ordered Ba₀.₅Ca₀.₅ (space group P4/nmm, No. 129), (100) surface, 7.0 Å thick layer | DFT (PBEsol) | work function: 2.6 eV
TiCoGeSi (space group Pmn2₁, No. 31), (100) surface, 5.7 Å thick layer | v2-sregTM | work function: 4.5 eV
La₂ScAg (space group P4mm, No. 99), (110) surface, 10.0 Å thick layer | hybrid DFT (HSE06) | work function: 2.9 eV
Ta₅Nb₆Pd (space group Immm, No. 71), (001) surface, 20.6 Å thick layer | DFT (PBEsol) | work function: 4.7 eV
MgCoGe (space group P4/nmm, No. 129), (100) surface, 17.3 Å thick layer | HISS | work function: 4.2 eV
AgSnBi (space group R-3m), (10-11) surface, 11.5 Å film | DFT (r2SCAN) | work function: 4.4 eV
VMo (space group P4/nmm, No. 129), (101) surface, 10.9 Å thick layer | r²SCAN+D3(BJ)+SOC | work function: 4.2 eV
Sc₅Fe (space group C2/m, No. 12), (100) surface, 15.3 Å thick layer | hybrid DFT (HSE06) | work function: 3.1 eV
NbV₂C (space group Cmcm, No. 63), (010) surface, 8.8 Å thick layer | vdW-DF3-opt1 | work function: 4.1 eV
β-lead dioxide, (110) surface, 3.5 Å thick layer | optB86b-vdW (remark: doubtful) | work function: 6.6 eV
Ag₃Sn (space group I4/mmm, No. 139), (100) surface, 6.3 Å thick layer | DFT (r2SCAN) | work function: 4.3 eV
AgSn4Se5 (space group I4/m), (100) surface, 9.2 Å film | r²SCAN+D3(BJ)+SOC | work function: 4.7 eV